hybrid DFT (HSE06) predicts that rhombohedral SnGe3Si6 (space group #160) (-1.2% (0001) biaxial strain) has a calculated band gap of 0.50 eV.
hybrid DFT (HSE06) predicts that monoclinic ScYGe2O7 (space group #5) (remark: without LO-TO splitting) has a highest zone-center phonon frequency of 937 cm-1.
DFT-PBEsol predicts that orthorhombic V6PbBa2O18 (space group #21) has a static dielectric constant of 16.4.
hybrid DFT (HSE06) gives In3Zn (space group Pm-3m) (remark: doubtful: differences from other cells or methods may come from unequal k-meshes, smearings or other settings) a density of states within about 0.2 eV of the Fermi level of 0.358 states/eV per atom and a mean Fermi velocity of 15.73 10⁵ m/s.
OFR2 predicts that tetragonal Al2HfSi (space group #119) has a calculated band gap of 0.00 eV.
DFT (r2SCAN) gives rhombohedral SnGeSSe (space group #160) (+4.5% (0001) biaxial strain) a volume of 25.1 Å³/atom.
r2SCAN50 predicts that monoclinic ScLiK2I5Br (space group #8) (remark: doubtful: it includes the strain energy of another functional's geometry) has an energy of mixing from K2LiScBr6 and K2LiScI6 in the I4/m structure of 2.832 meV/atom.
DFT (LDA) predicts that monoclinic Pb4MgTe2S2Se (space group #12) has a mean electron effective mass of 0.18 m_e.
SOGGA11-X predicts that rhombohedral AuCsF6 (space group #148) (-3% (10-10) biaxial strain) has a calculated smallest direct gap of 7.067 eV.
DFT (LDA) gives tetragonal MgNa2GeTe4 (space group #121) a calculated smallest direct gap of 0.170 eV.
DFT-PBEsol gives monoclinic Cd2CaK2Te4 (space group #12) a hole mass (harmonic mean over directions) of 0.509 m_e, a shear modulus (Hill average) of 10.67 GPa, a Young's modulus (Hill average) of 27.25 GPa, a Poisson's ratio (Hill average) of 0.277 and a longitudinal speed of sound in a polycrystal of 2.717 km/s.
mBEEF predicts that cubic InNi4Ge3 (space group #229) (lattice parameters set to Ni4AlGe3 values) has a calculated band gap of 0.00 eV.
rSCAN predicts that cubic PdYAs (space group #216) (lattice parameters set to YPdSb values) has a calculated band gap of 0.00 eV.
DFT-PBEsol predicts that triclinic PbIn2ICl5 (space group #1) has a density of 4.523 g/cm³, a mean distance to the nearest neighbour of 2.656 Å, a lattice constant a of 7.073 Å, a lattice constant b of 7.208 Å, a lattice constant c of 7.249 Å and a mean distance from I to its nearest neighbour of 2.883 Å.
AM05 predicts that tetragonal Cu3Au2 (space group #139) has a density of states within about 0.2 eV of the Fermi level of 0.298 states/eV per atom.
DD-r2SCANH gives rhombohedral Mg2SrSb2O8 (space group #148) (lattice parameters set to SrMg2P2O8 values) a calculated band gap of 5.48 eV.